DFT results

At the TASK level, an O-site vacancy near the SiO2 (nitrided)/SiC (4H, polar faces) interface (interface 2: nitrided SiO2/4H-SiC(000-1), C face, depth into amorphous SiO2: 1.5 Å, site coordination: 2 Si) (remark: one site in one model; shallow levels aren't counted) shows a stable charge with the Fermi level at the VBM of 4H-SiC of 2 e and a stable charge with the Fermi level at the CBM of 4H-SiC of 0.00 e.